First-principles data

[LDA] IrGe₄ (space group P3₁21, no. 152): N(E) within ~0.4 eV of EF = 0.247 states/eV per atom
[r²SCAN] CaFe2SiP (space group I4mm), (100) surface, 7.7 Å film: net magnetization = 0.61 μB/atom
[r2SCAN+rVV10] (100)-oriented LaVNiP₂ surface (space group I4̄m2, no. 119), 7.6 Å film: largest atomic spin magnetic moment = 2.033 Bohr magnetons
[r²SCAN] (001)-oriented perovskite GdTiO₃ surface, 5.3 Å film: largest atomic spin magnetic moment = 6.827 Bohr magnetons
[PBEsol] Sn₆CGe₅ (space group P1, no. 1): N(E) within ~0.4 eV of EF = 0.202 states/eV per atom
[r²SCAN] La3HfBi5 (space group P63/mcm), Y substituting for La, 1 in 12: N(E) within ~0.4 eV of EF = 0.289 states/eV per atom
[r²SCAN] Sc₄Co₃RuC₈ (space group I4̄2m, no. 121): N(E) within ~0.4 eV of EF = 0.353 states/eV per atom, mixing enthalpy with respect to P4/nmm ScRuC₂ and P4/nmm ScCoC₂ = 5.226 meV/atom
[HSE06] Mg₂CdHgTe₄ (space group P3m1, no. 156): cell length a = 4.611 angstrom, lattice parameter c = 15.03 angstrom, ρ = 5.234 g cm⁻³, mean nearest-neighbour (NN) spacing = 2.817 angstrom, minimum atomic pair distance r_min = 2.805 angstrom
[PET-OMat-S (machine-learned potential)] PtAgCu2 (space group P4/mmm): elastic constant C44 = 76.37 GPa, polycrystalline Poisson's ratio ν (Hill average) = 0.338, vL (polycrystal) = 4.103 km s⁻¹, polycrystalline shear wave velocity = 2.029 km s⁻¹, Debye temperature (elastic) = 279.8 K
[r2SCAN+rVV10] BaSr₂ZnF₈ (space group P2/m, no. 10), neutral F vacancy (V_{F}) (4-fold site), 36-atom cell, from the pure elements (remark: doubtful: it includes the strain energy of another functional's geometry): formation enthalpy = 5.82 eV
[HSE12] (101̄0)-oriented Li₄BaBi₂ surface (space group R3̄m, no. 166), 4.2 Å film (remark: doubtful: it includes the strain energy of another functional's geometry): specific surface energy = 0.61 J m-2
[r2SCAN+SOC] Ca₂IrAgC (space group P4/mmm, no. 123), substitutional Pt impurity at the Ag site (Pt_{Ag}), 1 in 6 (remark: doubtful: it includes the strain energy of another functional's geometry): substitution energy E_sub = -0.53 eV
[r²SCAN] Sc2ZnAl3 (space group P63/mmc), Sn substituting for Zn, 1 in 6: cell length a = 5.351 angstrom, lattice parameter c = 8.640 angstrom, mean distance between the dopant and its 6 nearest neighbours = 2.803 angstrom, relative change in volume per atom = 1.557 %
[r²SCAN] Cu₂CdSiS₄ (space group Pmn2₁, no. 31), substitutional Ge impurity at the S site (Ge_{S}) (site 2 of 3), 1 in 16: cell length a = 7.530 angstrom, lattice parameter b = 6.505 angstrom, lattice parameter c = 6.322 angstrom, mean distance between the dopant and its 4 nearest neighbours = 2.429 angstrom, relative change in volume per atom = 1.270 %
[SCAN+rVV10] (010)-oriented IrSb₂ surface (space group P2₁/c, no. 14), 13.1 Å film: IP = 4.85 eV
[HSE12] InSn (space group P6̄m2, no. 187): calculated VBM–CBM gap = 0.00 eV; vs measured: InSn (phase not stated): band gap 0 eV (a metal, no gap)
[MACE-MPA-0 (machine-learned potential)] (001)-oriented CrB-type YSi surface, 11.4 Å film: specific surface energy = 1.31 J m-2
[HSE06] (010)-oriented PbSn₂Te₃ surface (space group Immm, no. 71), 9.5 Å film: mean nearest-neighbour (NN) spacing = 3.102 angstrom, separation of the film's two opposite outermost atomic planes = 6.373 angstrom, minimum atomic pair distance r_min = 3.037 angstrom
[HSE06] YScHf2P4 (space group P2/m), Sb substituting for P (next to 3 Hf, 1 Sc and 2 Y), 1 in 16: N(E) within ~0.4 eV of EF = 0.280 states/eV per atom
[HSE06] (101̄1)-oriented Pd₄Ag surface (space group R3̄m, no. 166), 7.1 Å film: calculated VBM–CBM gap = 0.00 eV
[PBEsol] SrAu₂Cu (space group R3̄m, no. 166): V/N = 22.1 Å³/atom
[AM05] Zn₃Mo₂O₉ (space group P2₁/m, no. 11), substitutional P impurity at the O site (P_{O}) (site 5 of 7), 1 in 36 (remark: doubtful: it includes the strain energy of another functional's geometry): substitution energy E_sub = 5.22 eV
[HSE12] Fe4Pd5 (space group I4/mmm), (110) surface, 11.3 Å film (remark: doubtful: the cells may be in different spin or electronic states, so their differences needn't come from the stated change): N(E) within ~0.2 eV of EF = 0.294 states/eV per atom, degree of spin polarisation around EF = -17.69 %, largest atomic spin magnetic moment = 3.625 Bohr magnetons
[HSE06] YCu₂Si₂, (100) thin film, about 8 Å thick, with Ni for the outermost Cu: N(E) within ~0.2 eV of EF = 0.534 states/eV per atom
[HSE06] BaSr3Pd (space group I4mm), neutral Ba interstitial, 25-atom cell, from the pure elements (remark: doubtful: it includes the strain energy of another functional's geometry): formation enthalpy = 1.76 eV
[MS-B86bl] SrSnO₃ (space group P2₁/m, no. 11), substitutional H impurity at the O site (H_{O}) (site 2 of 3), 1 in 18: net spin magnetisation per cell = 1 Bohr magnetons, largest atomic spin magnetic moment = 0.218 Bohr magnetons
[HSE06] BaCaAsF, (101) thin film, about 8 Å thick (on the ordered crystal's own axes), with Zn for the outermost Ca: calculated VBM–CBM gap = 1.69 eV
[PBEsol+SOC] Y₃Si₂ (space group P4/mbm, no. 127): N(E) within ~0.4 eV of EF = 0.832 states/eV per atom
[r2SCAN+rVV10] Sr₃Pd₇Ag₂ (space group C2/m, no. 12): N(E) within ~0.4 eV of EF = 0.374 states/eV per atom
[MACE-MPA-0 (machine-learned potential)] (110)-oriented VSnO₄ surface (space group I4₁md, no. 109), 6.9 Å film: specific surface energy = 0.89 J m-2
[rev-vdW-DF2] VWRu, (100) thin film, about 8 Å thick: N(E) within ~0.2 eV of EF = 0.998 states/eV per atom
[HSE06] (110)-oriented Mg₂TiAu₃ surface (space group P4/mmm, no. 123), 8.9 Å film (remark: doubtful): degree of spin polarisation around EF = 5.93 %